Calculated properties

Task: estimate the r²SCAN+rVV10 result for the etch step *InCl + Cl2(g) → *InCl-Cl + Cl (on 1 As), where Cl is shared with In (Cl2 splitting its Cl-Cl bond; once the site has reacted with 1 Cl2) on bare InAs(110) (1.57 nm² cell) (remark: not checked against measurements).
Answer: E_ads of the reactant prior to reaction (more negative = stronger binding) -0.55 eV and ΔE from the separated reactants to the product -2.48 eV

Task: estimate the r²SCAN+rVV10 result for the reaction O-H* + AlMe2(OiPr) → O-AlMe(OiPr)* + CH4 (first ligand exchange) on hydroxylated ZrO2(-111) (monoclinic) with 2.3 terminal OH, 2.3 bridging OH and 2.3 H2O per square nanometre (1.33 nm² cell) (remark: not checked against measurements; other bonds change too).
Answer: adsorption energy before reaction, E(adsorbed) − E(separated) -2.51 eV

Task: estimate the rev-vdW-DF2//r²SCAN+rVV10 result for the reaction O-GaEt2* + H2O → O-GaEt(OH)* + C2H6 (co-reactant's ligand exchange; following O-H* + GaEt3 → O-GaEt2* + C2H6; the grafted Ga is bonded to one O and one OH of the surface) on hydroxylated α-Al2O3(0001), with 15.3 bridging OH per nm² (1.37 nm² cell) (remark: not checked against measurements; includes a rearrangement of the surface).
Answer: E(pre-reaction complex) − E(surface) − E(gas-phase reactant) -0.64 eV

Q: What does HSE06-D3(BJ)//r²SCAN+rVV10 give for the reaction N-H* + Co(iPr-amd)2 → N-Co(iPr-amd)* + HiPr-amd (first ligand exchange; iPr-amd = N,N'-diisopropylacetamidinato) on β-Si3N4(0001) surface with 6.0 NH2/nm² and 6.0 NH/nm² (1.50 nm² cell) (remark: not checked against measurements; a structure isn't fully relaxed)?
A: The adsorption energy before reaction, E(adsorbed) − E(separated) is -1.02 eV, the energy of reaction between isolated reactants and isolated products is 0.37 eV, the energy of reaction from isolated reactants to isolated products, at the best site identified is -0.06 eV and the energy of the adsorbed products relative to the separated reactants, before desorption is -0.61 eV.

Task: estimate the RPBE//r²SCAN+rVV10 result for the reaction H2 → H* + H* (dissociative adsorption) on InP(110) clean surface (1.47 nm² cell) (remark: not checked against measurements).
Answer: adsorption energy before reaction, E(adsorbed) − E(separated) 0.05 eV, ΔE_rxn from the separated reactants to the product 0.48 eV and E_rxn at the most stable site found (product vs. separated reactants) -0.01 eV

Q: What does r²SCAN+rVV10 give for the etch step *HfBr + HBr(g) → *HfBr-Br + H (on 1 O), where Br is shared with Hf (HBr splitting its H-Br bond; once the site has reacted with 1 HBr) on clean (001) facet of m-HfO2 (1.06 nm² cell) (remark: not checked against measurements; the surface is metastable, as it has a lower form)?
A: The E_ads of the reactant prior to reaction (more negative = stronger binding) is -0.54 eV and the ΔE from the separated reactants to the product is -1.23 eV.

Q: What does r²SCAN+rVV10 give for the etch step (*O)2Si(OH)2 + H2O(g) → (*O)Si(OH)3 + *OH (H2O breaking the Si-O back bond; once the site has reacted with 1 H2O) on amorphous SiO2 with 1.4 free OH per nm² (at the Si that starts bonded to O at 1.61, O at 1.62, O at 1.63 and O at 1.63 Å, whose 1.63 Å bond breaks, 1.45 nm² cell) (remark: not checked against measurements; one patch of a glass that a learned potential made; one site of one small amorphous model; the surface is metastable, as it has a lower form)?
A: The E_ads = E(surface + reactant) − E(surface) − E(reactant) is -0.68 eV, the reaction energy ΔEr (product relative to isolated reactants) is -0.26 eV and the reaction energy E_rxn of product formation at the best site located, referenced to infinitely separated reactants is -0.42 eV.

Task: estimate the r²SCAN+rVV10 result for the etch step (*Si)(*SiH)2Si(OH) + HF(g) → (*SiH)2SiF(OH) + *SiH (HF breaking the Si-Si back bond) on Si(110), with one H on each top Si atom (1.25 nm² cell) (remark: not checked against measurements).
Answer: E_ads = E(surface + reactant) − E(surface) − E(reactant) -0.45 eV and reaction energy ΔEr (product relative to isolated reactants) -0.96 eV

Task: estimate the rev-vdW-DF2//r²SCAN+rVV10 result for the reaction SiF4(g) → SiF3* + F* (dissociative adsorption; SiF3 goes to the Ge rest atom and F to the Ge adatom) at an adatom and the nearest rest atom (bare Ge and bare Ge) on clean germanium (111) surface with a 2×2 array of adatoms (1.66 nm² cell) (remark: not checked against measurements).
Answer: adsorption energy before reaction, E(adsorbed) − E(separated) -0.20 eV and ΔE_rxn from the separated reactants to the product 0.12 eV

Q: What does r²SCAN+rVV10 give for the ligand transfer F* + AlH(CH3)2 → H* + AlF(CH3)2, which hands H to a top In atom (originally bonded to 3 O and 3 F) on fluorinated bixbyite In2O3(111), F areal density 3.4 × 10¹⁴ cm⁻² (1.78 nm² cell) (remark: not checked against measurements; the reagent may bind far more strongly at the surface's O)?
A: The E_ads of the reactant prior to reaction (more negative = stronger binding) is -2.48 eV.

Q: What does RPBE//r²SCAN+rVV10 give for the etch step CH3Cl(g) → CH3 (on 1 Au) + Cl (on 3 Au) (CH3Cl breaking its C-Cl bond) on bare Au(111) (1.16 nm² cell) (remark: not checked against measurements)?
A: The E_ads of the reactant prior to reaction (more negative = stronger binding) is 0.22 eV and the ΔE from the separated reactants to the product is 0.75 eV.

Q: What does ωB97M-V//r²SCAN+rVV10 give for the ligand transfer F* + Sn(acac)2 → acac* + SnF(acac), which hands acac to a top Hf atom (originally bonded to 6 F) on HfF4(100) (1.52 nm² cell) (remark: not checked against measurements)?
A: The E_ads of the reactant prior to reaction (more negative = stronger binding) is -2.10 eV, the E_rxn, isolated reactants to isolated products is -1.40 eV, the ΔE from separated reactants to adsorbed products, prior to desorption is -1.82 eV, the energy change on desorption of the gaseous product is 0.42 eV and the overall reaction energy for the lowest-energy surface structure found, separated reactants to separated products is -1.50 eV.

Q: What does HSE06-D3(BJ)//r²SCAN+rVV10 give for the ligand transfer F* + Al(CH3)2(OCH3) → OCH3* + AlF(CH3)2, which hands OCH3 to a top Zn atom (originally bonded to 4 F and 1 O) on (10-10) surface of fluorinated wurtzite-type ZnO, 11.9 F atoms/nm² (1.34 nm² cell) (remark: not checked against measurements; the surface is metastable, as it has a lower form)?
A: The E_ads of the reactant prior to reaction (more negative = stronger binding) is -2.33 eV.

Q: What does rev-vdW-DF2//r²SCAN+rVV10 give for the etch step Cl2(g) → Cl (held as an anion, near the surface but with no covalent bond to it) + Cl (on a further Ge and a further Si), with the surface's Ge-Si parted (the first reaction of Cl2 near the Si-Ge back bond of (*Ge)2(*GeCl)SiCl) on Cl-terminated Si0.5Ge0.5(100)-(2×1) with one Cl per dimer atom (near the site: one Ge that starts bonded to Si at 2.38, Ge at 2.44, Ge at 2.44 and Ge at 2.45 Å, 1.22 nm² cell) (remark: not checked against measurements; one random arrangement of the alloy)?
A: The E_ads = E(surface + reactant) − E(surface) − E(reactant) is -0.22 eV and the reaction energy ΔEr (product relative to isolated reactants) is -0.35 eV.

Q: What does HSE06-D3(BJ)//r²SCAN+rVV10 give for the reaction H2Se(g) → SeH* + H* (dissociative adsorption; SeH goes to the Ga atom and H to the Sb atom) at two bonded surface atoms (bare Ga and bare Sb) on bare GaSb(110) surface (1.58 nm² cell) (remark: not checked against measurements)?
A: The adsorption energy before reaction, E(adsorbed) − E(separated) is -0.97 eV and the ΔE_rxn from the separated reactants to the product is -1.12 eV.

Q: What does RPBE//r²SCAN+rVV10 give for the ligand transfer Cl* + Sn(acac)2 → acac* + SnCl(acac), which hands acac to a top Zn atom (originally bonded to 4 Cl) on (100) facet of δ-ZnCl2 (1.82 nm² cell) (remark: not checked against measurements)?
A: The E_ads of the reactant prior to reaction (more negative = stronger binding) is 0.58 eV, the ΔE from separated reactants to adsorbed products, prior to desorption is 1.95 eV and the overall reaction energy for the lowest-energy surface structure found, separated reactants to separated products is 0.25 eV.

Q: What does RPBE//r²SCAN+rVV10 give for the etch step CHF3(g) → CHF2 (on 2 Cu) + F (on 2 Cu) (CHF3 breaking its C-F bond) on clean Cu(110) surface (1.08 nm² cell) (remark: not checked against measurements)?
A: The E_ads of the reactant prior to reaction (more negative = stronger binding) is 0.23 eV and the ΔE from the separated reactants to the product is 0.37 eV.

Q: What does HSE06-D3(BJ)//r²SCAN+rVV10 with a CCSD(T) cluster correction give for the etch step (*C)2(*CF)CF + HF(g) → (*C)(*CF)CF2 + *CH (HF breaking the C-C back bond) on mono-F-terminated diamond(100)-(2×1) with one F per dimer atom (1.01 nm² cell) (remark: not checked against measurements)?
A: The E_ads = E(surface + reactant) − E(surface) − E(reactant) is -0.05 eV and the reaction energy ΔEr (product relative to isolated reactants) is 4.95 eV.

Task: estimate the r²SCAN+rVV10 result for the ligand transfer F* + SiH2Cl2 → Cl* + SiH2FCl, which hands Cl to a top Ga atom (originally bonded to 3 F and 2 O) on surface-fluorinated β-Ga2O3(010), 11.6 F nm⁻² (1.37 nm² cell) (remark: not checked against measurements; the surface is metastable, as it has a lower form).
Answer: E_ads of the reactant prior to reaction (more negative = stronger binding) -0.88 eV and ΔE from separated reactants to adsorbed products, prior to desorption -0.95 eV

Task: estimate the RPBE//r²SCAN+rVV10 result for the reaction NH2N(CH3)2(g) → NH2* + N(CH3)2* (dissociative adsorption; NH2 goes to the In atom and N(CH3)2 to the N atom) at two bonded surface atoms (bare In and bare N) on bare InN(10-10) surface (1.61 nm² cell) (remark: not checked against measurements; a carrier lies partly on the slab's underside).
Answer: adsorption energy before reaction, E(adsorbed) − E(separated) -0.89 eV and ΔE_rxn from the separated reactants to the product -1.04 eV

Task: estimate the HSE06-D3(BJ)//r²SCAN+rVV10 result for the etch step CHF3(g) → CHF2 (on 1 P) + F (on 1 Ga) (CHF3 breaking its C-F bond) on bare GaP(110) (1.25 nm² cell) (remark: not checked against measurements).
Answer: E_ads of the reactant prior to reaction (more negative = stronger binding) -0.28 eV and ΔE from the separated reactants to the product -0.86 eV

Q: What does RPBE//r²SCAN+rVV10 give for the reaction AlMe3 → AlMe2* + Me* (dissociative adsorption) on bare monoclinic WO3(001) (1.08 nm² cell) (remark: not checked against measurements; charge probably enters the slab's conduction band, so it's sensitive to the k-mesh and method)?
A: The adsorption energy before reaction, E(adsorbed) − E(separated) is 0.04 eV.

Q: What does r²SCAN+rVV10 give for the etch step NF3(g) → F (on 1 Ti) + F (on 2 Ti) + NF (on 1 O), which frees NOF, with the surface's Ti-O and Ti-O parted (NF3 breaking its N-F bond) on anatase TiO2(101) without adsorbates (1.16 nm² cell) (remark: not checked against measurements)?
A: The E_ads of the reactant prior to reaction (more negative = stronger binding) is -0.44 eV and the ΔE from the separated reactants to the product is -3.90 eV.

Task: estimate the RPBE//r²SCAN+rVV10 result for the reaction H(g) + SiH2Cl* → SiH2* + HCl(g) (abstraction by a radical) at a surface C atom at a step's edge on otherwise H-passivated 4H-SiC(0001) surface with bilayer-high steps (a neighbouring C bears H, 2.62 nm² cell) (remark: not checked against measurements).
Answer: adsorption energy before reaction, E(adsorbed) − E(separated) 0.03 eV, energy of reaction between isolated reactants and isolated products -0.30 eV, energy of the adsorbed products relative to the separated reactants, before desorption -0.28 eV and ΔE_des of the gaseous product -0.02 eV

Task: estimate the r²SCAN+rVV10 result for the ligand transfer F* + AlH(CH3)2 → H* + AlF(CH3)2, which hands H to a top Li atom (originally bonded to 5 F) on LiF(100) (1.18 nm² cell) (remark: not checked against measurements).
Answer: E_ads of the reactant prior to reaction (more negative = stronger binding) -1.36 eV

Task: estimate the HSE06-D3(BJ)//r²SCAN+rVV10 result for the ligand transfer F* + Ga(NMe2)3 → NMe2* + GaF(NMe2)2, which hands NMe2 to a top Zr atom (originally bonded to 6 F) on β-ZrF4 (-111) surface (1.80 nm² cell) (remark: not checked against measurements).
Answer: E_ads of the reactant prior to reaction (more negative = stronger binding) -1.49 eV, E_rxn, isolated reactants to isolated products 0.08 eV, ΔE from separated reactants to adsorbed products, prior to desorption -0.91 eV and energy change on desorption of the gaseous product 0.99 eV

Task: estimate the rev-vdW-DF2//r²SCAN+rVV10 result for the reaction WF6 → WF5* + F* (dissociative adsorption) on Pd(111) clean surface (1.05 nm² cell) (remark: not checked against measurements; its electronic state is in doubt).
Answer: adsorption energy before reaction, E(adsorbed) − E(separated) -0.30 eV, ΔE_rxn from the separated reactants to the product 0.73 eV and E_rxn at the most stable site found (product vs. separated reactants) 0.66 eV

Task: estimate the ωB97M-V//r²SCAN+rVV10 result for the reaction AsH3(g) → AsH2* + H* (dissociative adsorption; AsH2 goes to the Ga atom and H to the N atom) at two top atoms that face each other across a trough (bare Ga and bare N) on bare GaN(10-10) surface (1.32 nm² cell) (remark: not checked against measurements).
Answer: adsorption energy before reaction, E(adsorbed) − E(separated) -0.86 eV and ΔE_rxn from the separated reactants to the product -2.04 eV

Q: What does r²SCAN+rVV10 give for the etch step *Al + *NH2 + HF(g) → *Al-F + NH3(g) (HF turning NH2 into NH3; once the site has reacted with 2 HF) on pristine AlN(10-10) (0.93 nm² cell) (remark: not checked against measurements)?
A: The E_ads = E(surface + reactant) − E(surface) − E(reactant) is -1.31 eV and the E(separated products) − E(separated reactants) is -0.70 eV.

Q: What does r²SCAN+rVV10 give for the etch step CHF3(g) → CHF2 (on 2 Ru) + F (on 1 Ru) (CHF3 breaking its C-F bond) on clean Ru(0001) surface (1.01 nm² cell) (remark: not checked against measurements)?
A: The E_ads of the reactant prior to reaction (more negative = stronger binding) is -0.28 eV and the ΔE from the separated reactants to the product is -0.80 eV.

Task: estimate the HSE06-D3(BJ)//r²SCAN+rVV10 result for the ligand transfer F* + AlH(CH3)2 → H* + AlF(CH3)2, which hands H to a top Al atom (originally bonded to 5 F) on 5-coordinate surface site on α-AlF3(01-12) (1.92 nm² cell) (remark: not checked against measurements).
Answer: E_ads of the reactant prior to reaction (more negative = stronger binding) -2.47 eV, E_rxn, isolated reactants to isolated products 0.32 eV, ΔE from separated reactants to adsorbed products, prior to desorption -2.10 eV and energy change on desorption of the gaseous product 2.42 eV

Q: What does ωB97M-V//r²SCAN+rVV10 give for the ligand transfer F* + SiBr4 → Br* + SiFBr3, which hands Br to a top Zn atom (originally bonded to 5 F) on ZnF2(110) surface (1.65 nm² cell) (remark: not checked against measurements)?
A: The E_ads of the reactant prior to reaction (more negative = stronger binding) is -0.86 eV, the E_rxn, isolated reactants to isolated products is -0.98 eV, the ΔE from separated reactants to adsorbed products, prior to desorption is -1.34 eV and the energy change on desorption of the gaseous product is 0.36 eV.